DFT results

Formula & Symmetry & Case & Method & Result \\
\hline
(100) B19 TiPt surface & Pmma & 9.3 Å thick film & DFT-PBEsol & electron work function 4.44 eV \\
TlInHf2O6 & Amm2 & - & MACE-MPA-0 (machine-learned potential) & formation energy from the elements -2.50 eV/atom \\